crystal & symmetry & case & functional & remark & result \\
\hline
Sn$_6$NiY$_2$ & Cmmm, No. 65 & - & r2SCAN & - & volume 24.2 Å³ per atom \\
Ba3Sr3ScInIr2O12 & R32 & (21-31) surface & r2SCAN & may be polar & surface energy 1.15 J/m² \\
NaMg2AlB4 & P63/mmc & - & r2SCAN & - & volume 12.6 Å³ per atom \\
AlInMgSiO$_6$ & P2$_1$, No. 4 & - & r2SCAN & - & electronic permittivity by r2SCAN 3.52 \\
Sr4MgZnPt6F36 & P1 & - & r²SCAN0 & - & density 5.46 g/cm³; energy above competing phases 30 meV/atom \\
TiVB3 & Cmcm & - & r2SCAN & - & density 5.02 g/cm³; energy above competing phases 21 meV/atom; cohesive energy 6.58 eV/atom; states at Fermi level 0.15 per eV per atom \\
Ba4Sr4Y4Al3SiO17N2F & Cm & - & HSE06 & - & calculated least direct gap 4.12 eV; calculated band gap with spin-orbit coupling 4.06 eV \\
ErBiS3 & Pnma & - & r²SCAN+rVV10 & - & energy of formation -1.43 eV per atom \\
ZnHgSeS & R3m, No. 160 & - & r²SCAN+rVV10 & - & density 6.55 g/cm³; energy above competing phases 84 meV/atom; cohesive energy 2.58 eV/atom \\
VAl$_{38}$N$_{39}$ & P31m, No. 157 & (0001) slab & r2SCAN & - & surface energy 2.18 J/m² \\
AlLi$_3$GeO$_5$ & Pna2$_1$, No. 33 & - & HSE06 & - & calculated band gap 6.05 eV \\
Li4Hf2O5 & P1 & - & r2SCAN & - & energy of formation -2.63 eV per atom \\